First-principles data

Zn₈FeGa₃O₉N₃ (P1) by r²SCAN => formation energy per atom -1.32 eV/atom
Sr2MgSbO5F (Pc) by r²SCAN => formation energy per atom -2.81 eV/atom
lanthanum nickel phosphide (LaNi₈P₂) (C2/m) by r²SCAN => formation energy per atom -0.49 eV/atom
Tm₂YSiO₅N (Cmc2₁) by r²SCAN => formation energy per atom -3.42 eV/atom
BeCN2 (Pmma) by r²SCAN => formation energy per atom -0.50 eV/atom
sodium palladium titanium oxide (Na₂PdTiO₄) (I4/mmm) by r²SCAN+U => formation energy per atom -1.90 eV/atom
AgAlSiS4 (I-4) by HSE06 => formation energy per atom -0.82 eV/atom
Th-Zr-Mn-Co compound ThZrMn₁₈Co₂₀ (I4/m) by r²SCAN => formation energy per atom -0.13 eV/atom